Computed values

compound & space group & system & functional & remark & static dielectric constant \\
\hline
KNaSbH & P3m1, no. 156 & - & r2SCAN+D3(BJ)-ATM & - & 11 \\
HgSiF$_{6}$ & R$\bar{3}$, no. 148 & lattice parameters set to HgGeF$_{6}$ values & PBEsol & - & 7 \\
CdAl$_{4}$As$_{4}$S & R3m, no. 160 & +1% equibiaxial strain in (10$\bar{1}$0), other strain components zero & PBEsol & doubtful & 12 \\
CsBrCl$_{2}$ & P6$_{3}$/mmc, no. 194 & - & PBEsol & - & 6 \\